Calculated properties

When Ir growth on Ir(111) by thermal ALD, half-cycle A: Ir(CH2CHCH2)(CO)3, half-cycle B: HCOOH (doses: 10 Pa for 2 s then 100 Pa for 10 s, with 5 s purges) is calculated with a mean-field microkinetic model on r2SCAN+rVV10//rev-vdW-DF2 (worse than guessing on published processes) (remark: this model missed its lab check; the model has no sink for the precursor's carbon, so any that stays limits growth; no growth of Ir, with solid C favoured; that may be false, as this functional puts deposition too far uphill; a gap in growth may be false, as a full layer can jam in the model), the net Ir atom uptake per ALD cycle at 200 °C is 0.014 atoms/nm².